Crystal & Space group & System & Theory & E$_{surf}$ [J/m^2] \\
\hline
Ca2MnGaO5 & Ima2 & (110) surface, ending in half a plane of Mn over CaO & r²SCAN & 1.47 \\
LuAgSn (10$\bar{1}$0) & P$\bar{6}$2m, hexagonal & terminated by a half-occupied layer of LuAgSn, with Ag beneath & r²SCAN & 1.23 \\
Co(BF4)F & C2/c & (100) surface, ending in F over F and CoBF & r2SCAN+U & 0.28 \\
C$_{12}$H$_8$MnN$_4$S$_2$ (001) & C2/c, monoclinic & S-terminated, with C and H beneath & r2SCAN+rVV10 & 0.19 \\
MgSiTeO$_6$ (10$\bar{1}$0) & P$\bar{3}$1c, trigonal & terminated by SiO$_2$ (out of SiTeO$_2$), with 2 O, Te (out of SiTeO$_2$) and 2 O beneath & r²SCAN & 1.62 \\
Hf$_3$Zr$_2$Fe$_2$ (100) & C2/m, monoclinic & terminated by a half-occupied layer of Hf, with Hf and Zr beneath & r²SCAN & 1.78 \\
V$_2$Pd$_3$ (101) & I4/mmm, tetragonal & terminated by a half-occupied layer of Pd, with Pd and V beneath & r²SCAN & 1.98 \\
Se2O5 & P21/c & (001) surface, ending in O over O and Se & r2SCAN+rVV10 & 0.21 \\
C$_{14}$H$_9$CuNO$_5$ (10$\bar{1}$) & P2$_1$, monoclinic & CuO$_2$H$_2$-terminated, with C$_2$H beneath & r2SCAN+rVV10 & 0.36 \\
BaFe$_2$Al$_9$ (10$\bar{1}$0) & P6/mmm, hexagonal & terminated by a half-occupied layer of BaAl, with 2 Al beneath & r²SCAN & 1.27 \\
BiScO$_3$ (001) & C2/m, monoclinic & O-terminated, with Bi beneath & r²SCAN & 0.53 \\
Ba2Ge2Te5 & Pna21 & (010) surface, ending in Te over GeTe, Te and Te & r2SCAN+rVV10 & 0.46 \\
YSc$_2$ (001) & C2/m, monoclinic & Y-terminated, with Sc beneath & r²SCAN & 1.10 \\
DyFe2Ge2 & I4/mmm & (001) surface, ending in half a plane of Dy over Ge & r²SCAN & 1.64 \\
La$_5$Si$_2$P$_2$ (100) & Cmce, orthorhombic & P-terminated, with 2 La beneath & r2SCAN+rVV10 & 0.93 \\
SbSiSe$_3$ (10$\bar{1}$7) & R$\bar{3}$, rhombohedral & Se-terminated, with Se (out of SiSe), Si (out of SiSe), SbSe and Se beneath & r2SCAN+rVV10 & 0.27 \\
C$_{14}$H$_{28}$CoN$_2$O$_{12}$ (011) & P$\bar{1}$, triclinic & HO$_2$-terminated, with H beneath & r2SCAN+U+rVV10 & 0.30 \\
NiAs-type IrSn (0001) & - & terminated by a half-occupied layer of Ir, with Sn beneath & r²SCAN & 2.02 \\
columbite-type NiV$_2$O$_6$ (100) & - & O-terminated, with V beneath & r2SCAN+U & 1.09 \\
BaGa$_2$As$_2$ (100) & P2$_1$/c, monoclinic & Ba-terminated, with As beneath & r2SCAN+rVV10 & 0.66 \\
Pd$_3$PtS$_4$ (121) & P4$_2$/m, tetragonal & S-terminated, with S and Pt beneath & r²SCAN & 0.95 \\
Ca$_2$Pt$_2$Ga (11$\bar{1}$) & C2/c, monoclinic & CaGa-terminated, with Pt beneath & r²SCAN & 1.00 \\
Bi$_5$Ti$_2$O$_{12}$ (11$\bar{1}$) & C2/m, monoclinic & Bi-terminated, with 3 O beneath & r²SCAN & 0.45 \\
HfMnSi (101) & Pnma, orthorhombic & HfSi-terminated, with Hf beneath & r²SCAN & 2.37 \\
Ta$_2$GaC MAX phase (10$\bar{1}$1) & P6$_3$/mmc, hexagonal & terminated by a half-occupied layer of C, with Ga beneath & r²SCAN & 2.30 \\
La(CN$_2$)F (100) & Cmcm, orthorhombic & La(CN2)F-terminated, with La(CN2)F beneath & r²SCAN & 0.77 \\
beta1-NiZn & P4/mmm & (100) surface, ending in half a plane of Ni over Zn & r²SCAN & 2.03 \\
Ca$_2$Cu (001) & Pnma, orthorhombic & Ca-terminated, with Ca and Cu beneath & r2SCAN+rVV10 & 0.51 \\
BaZnPF (100) & P4/nmm, tetragonal & BaZnPF-terminated, with BaZnPF beneath & r²SCAN & 0.68 \\
Bi$_2$In$_2$Te$_5$ (10$\bar{1}$0) & P$\bar{3}$m1, trigonal & terminated by Te (out of BiTe$_2$), with BiTe (out of BiTe$_2$) and In$_2$Te beneath & r2SCAN+rVV10 & 0.46 \\
verbeekite (PdSe$_2$) & - & (001) surface plane, Se-terminated, with Pd beneath & r²SCAN & 0.80 \\
Tm$_6$ReO$_{12}$ (14$\bar{5}$0) & R$\bar{3}$, rhombohedral & terminated by 2 O, with Tm$_6$ReO$_8$ beneath & r²SCAN & 1.49 \\